First-principles data

With HSE06+D3, we obtain for Ag1 C1 N1 (R3m, No. 160) a magnetic moment of 0.00 μB/atom. Calculations on Cu1 O8 W2 Zn1 (P1, No. 1) with r2SCAN+U yield a r2SCAN+U full-QHA orientation-averaged linear expansion coefficient αL(300 K) of 9.0 ×10⁻⁶ K⁻¹ and a proportion of the positive part of the thermal expansion coefficient α at room temperature cancelled by phonons with Grüneisen parameter γ < 0, from r2SCAN with a Hubbard U correction of 1 %. Calculations on Ag2O3 (Fdd2) with r2SCAN, from the elastic constants yield a vL (polycrystal) of 4.56 km/s, a polycrystalline shear wave velocity vs of 2.35 km/s and an elastic Debye temperature of 329 K. Calculations on K3 O14 V5 (P31m, No. 157) with r2SCAN+rVV10 yield a magnetic moment of 0.00 μB/atom. With optB86b-vdW, we obtain for In3 S4 (R-3m, No. 166) a magnetic moment of 0.00 μB/atom. Calculations on Ag2 Rb2 Zn1 (Immm, No. 71) (spin-orbit: if heavy) with anisotropic Eliashberg theory in r2SCAN yield a Tc (anisotropic Eliashberg, r2SCAN, any SOC correction included) of 0.4 K. With r2SCAN meta-GGA, we obtain for hexagonal InGaO3 a κph,a (300 K, r2SCAN BTE) of 23.91 W/m·K, a BTE-calculated b-direction phonon thermal conductivity κph at room temperature in r2SCAN of 23.91 W/m·K, a r2SCAN BTE lattice thermal conductivity along c at room temperature of 22.00 W/m·K, a phonon mean free path at 50% cumulative lattice thermal conductivity at room temperature (BTE, r2SCAN) of 106.9 nm, a direction-averaged phonon thermal conductivity of the isotopically pure crystal at room temperature from the Boltzmann transport equation with r2SCAN of 23.38 W/m·K and a proportion of heat-carrying phonon scattering due to four-phonon interactions in an r2SCAN BTE calculation at room temperature of 3.8 %. Calculations on Al6 Ba5 O14 (Cmc2_1, No. 36) with an optimally tuned hybrid (PBE-based, with a spin-orbit correction) yield a calculated direct–fundamental bandgap difference (optimally tuned hybrid functional) of 0.16 eV. Calculations on the α-CF4 (20-3) surface with r2SCAN+rVV10 yield a γ_surf of 0.10 J/m². Calculations on Be2SnGeP4 (I-4) with HSE06 hybrid DFT yield a calculated direct gap Eg^dir of 1.83 eV, a calculated band-gap energy (incl. SOC) of 1.58 eV, a ρ_calc of 3.73 g cm⁻³ and a decomposition energy ΔEd (compound minus competing phases) of 18 meV/atom. With r2SCAN, for the best-conducting or the mean polarisation, we obtain for Hf1 Mn3 (P3m1, No. 156) (remark: above a zero of ε1 at 1.52 eV that is too damped to count) a lowest plasmon resonance energy (max-conductivity or avg. polarization) of 16.26 eV. With r2SCAN+rVV10, we obtain for Al1 In1 O3 (P6_3/mmc, No. 194) a vertical energy gap from the conduction band edge to the next band up of 1.78 eV, a smallest separation ΔE_min to the next band for near-edge hole states of 0.12 eV, a lowest hole effective mass in any crystal direction of 1.19 m0, a hole effective mass in the heaviest direction of 3.06 m0, an absolute VBM offset between spin channels of 0.00 eV and a splitting between the top two valence bands at the VBM of 0.53 eV.